First-principles data

- L12 NbRu$_{3}$: SCAN average volume per atom 14.4 Å3/atom
- SnCSi in Imm2, No. 44: SevenNet-l3i5 (machine-learned potential) average volume per atom 17.3 Å3/atom
- PdIrGe$_{2}$ in Pmc2$_{1}$, No. 26: r2SCAN average volume per atom 15.9 Å3/atom
- MgHgO2 in R-3m: LDA average volume per atom 12.8 Å3/atom